Cl2 Rb1 [I4/mmm]
functional: r²SCAN
lowest zone-center optical phonon frequency (negative if imaginary): 26.91 1/cm